Computed values

At the Boltzmann equation in PET-MAD, on a structure that the potential relaxed and DFT didn't level, Nb<sub>3</sub>YS<sub>6</sub> (Cm) (temperature: 300) shows a coherence fraction κ<sub>C</sub>/κ<sub>L</sub> at 300 K (MLIP, BTE) of 1 %, a MLIP-BTE ratio of four-phonon to total scattering for heat-conducting modes at T = 300 K of 5 % and a phonon mean free path at 50% cumulative lattice thermal conductivity at 300 K (BTE, machine-learning potential) of 54.6 nm.

According to rev-vdW-DF2, LaSbSe (P4/nmm) has a crystal density of 6.75 g/cc, an E<sub>compound</sub> − E<sub>competing</sub> phases of -105 meV per atom and a total DOS at the Fermi energy of 0.08 per eV per atom.

At the PBEsol level, ZnCdSrO<sub>3</sub> (Cc) shows a crystal density of 5.57 g/cc.

At the HSE06 level, PtMg<sub>2</sub>O<sub>4</sub> (Imma) shows a calculated E<sub>g</sub> of 2.90 eV.

According to r²SCAN, SnAgRh<sub>2</sub> (Fm-3m) has a crystal density of 11.32 g/cc, an E<sub>compound</sub> − E<sub>competing</sub> phases of 28 meV per atom, a cohesive energy of 4.51 eV atom⁻¹ and a total DOS at the Fermi energy of 0.40 per eV per atom.

According to PBEsol, NbO2(ClO2) (P21) has a static relative permittivity of 42.5.

According to r²SCAN, TaHgS<sub>2</sub> (Pmc2<sub>1</sub>) (wavelength: 1425, thickness: 10) has a reflectance contrast between polarisations at 1425 nm of 57 points.

At the r2SCAN+rVV10 level, Sr3Hg6Cd5Te2 (R-3m) (wavelength: 633, thickness: 10) shows a lowest plasma energy E<sub>p</sub> over electric-field directions of 0.47 eV, a 633 nm reflectivity of 70 %, a −Re(ε)/Im(ε) at a wavelength of 633 nm of 0.27, a lightness L* of 89, an a* (+ red, − green) of -3 and a b* component in CIE L*a*b* color space of 7.